DFT results

vdW-DF-cx gives PdNi3Si4 (Amm2) (+2% biaxial strain in the (100) plane, other dimensions held) a DOS within ~0.2 eV of E<sub>F</sub> of 0.297 states/eV per atom.

HSE06 hybrid DFT predicts that tetragonal ScZrRuCo (P4mm) (+2.4% (100) biaxial strain, out-of-plane dimension fixed) has a DOS within ~0.2 eV of E<sub>F</sub> of 0.236 states/eV per atom, an average v<sub>F</sub> of 5.457 10⁵ m/s, a strain energy E<sub>s</sub> of 17.80 meV/atom and a direction-averaged in-plane stress σ<sub>ip</sub> (positive for tension) of 7.874 GPa.

HSE06 hybrid DFT gives gamma-molybdenum monocarbide (+3% (10-10) biaxial strain, out-of-plane dimension fixed) a DOS within ~0.2 eV of E<sub>F</sub> of 0.159 states/eV per atom, an average v<sub>F</sub> of 5.910 10⁵ m/s, a strain energy E<sub>s</sub> of 51.78 meV/atom and a direction-averaged in-plane stress σ<sub>ip</sub> (positive for tension) of 25.88 GPa.

r2SCAN+rVV10 predicts that tetragonal Pd<sub>3</sub>Sn (I4/mmm) has a DOS within ~0.2 eV of E<sub>F</sub> of 0.321 states/eV per atom and an average v<sub>F</sub> of 8.593 10⁵ m/s.